{"compound": "Y2AsN", "space_group": "Pnma, no. 62", "method": "r2SCAN", "formation energy [eV atom⁻¹]": -1.75}
{"compound": "Hf2GeSiO8", "space_group": "I-4", "system": "interstitial H", "method": "r2SCAN", "E_bind (single H interstitial) [eV]": -2.93, "effective volume of one added hydrogen atom [Å^3]": 8.0, "difference in total cell magnetic moment (with minus without one interstitial H atom) [μB]": 1}
{"compound": "Co4Cu3CaO12", "space_group": "Im-3, no. 204", "method": "r2SCAN", "first-stage gravimetric O2 release capacity [%]": 2.8}
{"compound": "Hf3Se2", "space_group": "I4/mmm", "method": "optB86b-vdW", "total magnetic moment per atom [Bohr magnetons per atom]": 0.00}
{"compound": "NbTaO5", "space_group": "Pnma, no. 62", "method": "HSE06", "calculated direct band gap [eV]": 4.31}
{"compound": "Ru8Bi2BaO24", "space_group": "P2_1/m, no. 11", "method": "r2SCAN+rVV10", "incompressibility [GPa]": 95}
{"compound": "Co2MoNbSi2", "space_group": "Pmn2_1, no. 31", "method": "r2SCAN", "mean E_vac for a set of vacancies [eV]": 2.11}
{"compound": "orthorhombic TiLaO3", "space_group": "Pnma, no. 62", "method": "r2SCAN", "shear modulus [GPa]": 73, "Young's modulus (Y) [GPa]": 193}
{"compound": "HfPd2Ba4O8", "space_group": "I-4m2, no. 119", "method": "HSE06", "formation energy [eV atom⁻¹]": -2.40}
{"compound": "Pd6LaCa", "space_group": "P4/mmm, no. 123", "method": "BEEF-vdW", "formation energy [eV atom⁻¹]": -0.69}
{"compound": "AlBeCdAgS4", "space_group": "I-4, no. 82", "system": "(100)-oriented surface", "method": "r2SCAN+rVV10", "surface formation energy [J/m²]": 0.91}
{"compound": "ZnMgSi2N4", "space_group": "Pc, no. 7", "method": "HSE06", "calculated bandgap [eV]": 4.96}
{"compound": "Ta6MgS3", "space_group": "I4/mmm, no. 139", "method": "r2SCAN+rVV10", "mass per unit volume [g/cm^3]": 11.34, "decomposition energy (negative if stable) [meV atom⁻¹]": 117, "cohesive energy (E_coh) [eV atom⁻¹]": 6.78, "total DOS at the Fermi energy [per eV per atom]": 0.58}
{"compound": "ScGa3Al2", "space_group": "P-3m1", "system": "(01-11) surface", "method": "r2SCAN", "E_vac − EF [eV]": 4.13}
{"compound": "Na2RhF6", "space_group": "P-31m", "method": "r2SCAN", "mass per unit volume [g/cm^3]": 3.73, "decomposition energy (negative if stable) [meV atom⁻¹]": 20, "cohesive energy (E_coh) [eV atom⁻¹]": 3.79}
{"compound": "Ti2Os3Si", "space_group": "Immm", "method": "r2SCAN", "calculated bandgap [eV]": 0.00}